Calculated properties

r2SCAN predicts that NiBi in Cmcm has a mean density of states in a window of roughly ±0.4 eV centred on E_F of 0.617 states/eV per atom.
PBEsol predicts that Mg incorporated on the Ni sublattice (Mg_Ni) in In3 Ni2 in P-3m1 (substitution level 1/12) has a mean density of states in a window of roughly ±0.4 eV centred on E_F of 0.327 states/eV per atom.
SCAN predicts that Pd7Te in Fm-3m has a mean density of states in a window of roughly ±0.4 eV centred on E_F of 1.212 states/eV per atom.
LDA gives Nb2 Ni1 S4 Se2 in C2/m a mean density of states in a window of roughly ±0.4 eV centred on E_F of 0.210 states/eV per atom.
r2SCAN gives Ga incorporated on the Mg sublattice (Ga_Mg) in In3 Mg2 Mn1 S8 in R-3m (substitution level 1/4) a mean density of states in a window of roughly ±0.4 eV centred on E_F of 0.128 states/eV per atom, a spin polarization near E_F of 99.91 %, a M_tot per cell of 9 μB and a largest on-site spin moment of 4.375 μB.
PBEsol gives Al substituting for Si (site 2 of 5) in Ge6Si5C in Pmm2 (1 in 20) a mean density of states in a window of roughly ±0.4 eV centred on E_F of 0.110 states/eV per atom.
PBEsol gives neutral antisite Ge on the Pd sublattice (Ge_Pd) (site 3 of 3) in Cu1 Ge3 Pd4 Sr2 in P-4m2 (30-site supercell) (remark: doubtful: it relaxed to a cell whose proportions differ from the given one's by over 8%) a mean density of states in a window of roughly ±0.4 eV centred on E_F of 0.495 states/eV per atom.
HSE06 gives a neutral vacancy on the Rh sublattice (V_Rh) (14-fold site) in Au1 Rh4 Ti3 in R-3m (32-site supercell) a mean density of states in a window of roughly ±0.4 eV centred on E_F of 0.394 states/eV per atom.
HSE06 gives Al2 Ir2 Ni1 Zn1 Zr3 in Cm a mean density of states in a window of roughly ±0.4 eV centred on E_F of 0.449 states/eV per atom.
OFR2 predicts that Ca2 Pd9 Sb4 in P-3m1 has a mean density of states in a window of roughly ±0.4 eV centred on E_F of 0.481 states/eV per atom.
r2SCAN predicts that N6 Ta1 Ti2 Zr3 in C2/m has a mean density of states in a window of roughly ±0.4 eV centred on E_F of 0.387 states/eV per atom.
PBEsol gives Al1 Cu1 Ir1 Ru1 in P4mm a mean density of states in a window of roughly ±0.4 eV centred on E_F of 0.764 states/eV per atom.
PBEsol predicts that As substituting for Si in CaCo2SiGe in I4mm (1 in 5) has a mean density of states in a window of roughly ±0.4 eV centred on E_F of 0.547 states/eV per atom.
HSE06 gives N incorporated on the C sublattice (N_C) (site 1 of 2) in Bi1 C3 Ti4 in P63/mmc (4.17% N-doped) a mean density of states in a window of roughly ±0.4 eV centred on E_F of 0.387 states/eV per atom.
PBEsol predicts that Ag1 Pd3 Se6 in R3 (remark: doubtful) has a mean density of states in a window of roughly ±0.4 eV centred on E_F of 0.449 states/eV per atom.
PBEsol gives Au incorporated on the Ru sublattice (Au_Ru) in Al4 Pt2 Rh1 Ru1 in P4mm (substitution level 1/4) a mean density of states in a window of roughly ±0.4 eV centred on E_F of 0.342 states/eV per atom.
r2SCAN+rVV10 predicts that a neutral Sc vacancy (site 1 of 2) in Sc3TiN4 in Cmmm (32-atom cell) has a mean density of states in a window of roughly ±0.4 eV centred on E_F of 0.107 states/eV per atom.
r2SCAN predicts that Hg1 Se6 Sn5 in C2/m has a mean density of states in a window of roughly ±0.4 eV centred on E_F of 0.256 states/eV per atom.
PBEsol gives Ag substituting for Ni in HfNiSi2 in P4/nmm (1 in 8) a mean density of states in a window of roughly ±0.4 eV centred on E_F of 0.581 states/eV per atom.
HSE06 predicts that Pd incorporated on the Ni sublattice (Pd_Ni) in L21 MgNi2Sb (substitution level 1/16) has a mean density of states in a window of roughly ±0.4 eV centred on E_F of 0.306 states/eV per atom.
HSE06 gives Al1 Pd2 Pt1 in Fmmm a mean density of states in a window of roughly ±0.4 eV centred on E_F of 0.396 states/eV per atom.
HSE06 predicts that Te incorporated on the Se sublattice (Te_Se) (site 1 of 2) in C3 N1 Se4 Y8 in R-3m (substitution level 1/8) has a mean density of states in a window of roughly ±0.4 eV centred on E_F of 0.151 states/eV per atom.
r2SCAN gives a neutral Nb vacancy (8-fold site) in Nb6WRh in I4/mmm (32-atom cell) a mean density of states in a window of roughly ±0.4 eV centred on E_F of 0.847 states/eV per atom.
r2SCAN+rVV10 gives Co1 Cu1 Sn2 in P-6m2 a mean density of states in a window of roughly ±0.4 eV centred on E_F of 0.657 states/eV per atom.